Simulation summary

anatase TiO2 (space group I41/amd), Ni on Ti's site, charge -1, spin 1/2, about D2d symmetry, nucleus: Ti with 6 O at 1.93 to 2.03 Å, 2.99 Å from the atom with the most spin, mean of 4 alike by r2SCAN on HSE06 geometries (remark: hardly checked against measurements for such a metal; in a test radical the isotropic part was over 25% off the all-electron value) → isotropic ⁴⁷Ti hyperfine coupling a 0.38 MHz, axial ⁴⁷Ti hyperfine coupling b (A∥ = a + 2b) -0.21 MHz